{"compound": "K interstitial in a-HfSiO4", "system": "charge +1, Fermi level at mid-gap, mean over cells' lowest sites", "method": "r²SCAN+rVV10 on r²SCAN geometries", "remark": "not checked against measurements; a learned potential made the glass; the glass settled further in some cells", "E_sol (ref. bulk K) [eV]": -3.29, "solution energy relative to a free K atom [eV]": -4.21}
{"compound": "NbB2", "space_group": "P6/mmm", "system": "Re on Nb's site", "method": "optB86b-vdW on r²SCAN geometries", "remark": "not checked against measurements", "heat of solution of rhenium (references: bulk Re and bulk Nb) [eV]": 2.94}
{"compound": "extra molybdenum atom in CH2-bridged organosilicate glass (SiCOH) with a CH2 bridge fraction of 0.25", "system": "charge 0, mean over cells' lowest sites", "method": "r2SCAN meta-GGA", "remark": "not checked against measurements; the glass is a bond-switching model", "solution energy relative to a free Mo atom [eV]": -1.12}
{"compound": "W interstitial in a-Cu50Zr50", "system": "relaxed from the largest voids, mean over sites", "method": "PBEsol on r²SCAN geometries", "remark": "not checked against measurements; a learned potential made the glass", "E_sol (ref. bulk W) [eV]": 1.19}